{"formula": "10 µm of 2H-BP, doped to 3.5e15 cm⁻³", "xc": "DFT-PBEsol", "ΔEf relative to the binaries [meV/atom]": 7.2}